DFT results

hydroxylated m-HfO2(-111) slab with 2.3 singly coordinated and 2.3 bridge-bonded OH groups per nm² of surface, Hf atom (in C5H6HfO; bonded to O and 5 C, and to 3 O of the surface) of the adsorbed product of the step (O)2Hf(C5H5)(NMe2)* + H2O → (O)2Hf(C5H5)(OH)* + HNMe2 (earlier: HfCp(NMe2)3 binds at O-H and loses NMe2 as HNMe2, then the grafted group loses NMe2 as HNMe2 to another O-H), coverage 0.76 per nm² by r²SCAN ΔSCF on r²SCAN+rVV10 geometries (remark: its lab check passed, but had no case like this; the product may have lower forms; less sure for a transition metal in a compound) -> Hf 4f7/2 CLS relative to the substrate component -0.16 eV, initial-state part of BE(Hf 4f7/2) − BE(substrate Hf 4f7/2) -0.22 eV, Hf 4f7/2 XPS shift due to final-state effects, measured from the substrate's own peak 0.06 eV